DFT results

DFT-PBEsol predicts that the (010) surface of Ca6SeTe5 (C2/m) (13.2 Å film) has an electron affinity χ of 3.12 eV.